Simulation summary

[DFT-PBEsol] LiBaAlSb2 in I-4m2: E_f = -0.69 eV/atom